DFT results

formula, symmetry, system, theory, remark, result
HfGe5N8, I-4, -, DFT (PBE), -, conduction-band effective mass 0.23 m0
AuInP2, P-4m2, -, PET-MAD-S 1.6 (machine-learned potential), doubtful: it relaxed to a cell whose proportions differ from the given one's by over 8%; without LO-TO splitting, highest-frequency Γ mode without LO–TO splitting 329 cm-1
Sr6FeNi3O12, R32, -, PBE+U, -, a-axis lattice constant 9.646 Å; lattice parameter c 10.86 Å
Cr2AlC MAX phase, P63/mmc, at 3 GPa, DFT-LDA, -, DOS near EF (about ±0.2 eV) 0.761 states/eV per atom
BiBa2ScO6, P4/mmm, "(001) biaxial strain, ε∥ = +4.5%, ε⊥ = 0", DFT (PBEsol), -, mean nearest-neighbor separation 2.300 Å; smallest first-neighbour distance of oxygen 2.083 Å; longest center-to-vertex distance in the O coordination polyhedron 2.200 Å
GaAl2As3, I-4m2, -1% biaxial strain in the (001) plane, GW (G₀W₀@PBE), -, computed band gap 1.97 eV
SnMgS2, P4mm, -, r2SCAN+rVV10, -, conduction-band effective mass 0.39 m0
Zn2HgCdS4, P3m1, at p = 2 GPa, MACE-MPA-0 (machine-learned potential), -, V/N 22.6 Å3/atom